## amorphous As2Se3, reaction As-Se + H2 → As-H + H-Se of one molecule with one As-Se bond, at one 2.52 Å bond picked for a low product, with the attacked As bonded to 3 Se, and the leaving Se to 2 As at an angle of 87° to the bond, with the molecule beside it, before it reacts
r2SCAN+rVV10 results
remark: a learned potential made the glass
leaving-group distance d(As–Se_lg) at the attacked As: 2.51 Å
As···H separation of the attacked centre and the guest molecule's attacking atom: 5.39 Å
distance between the attacking H of the molecule and the transferred H: 0.75 Å
interatomic distance between the departing Se and the migrating H: 4.35 Å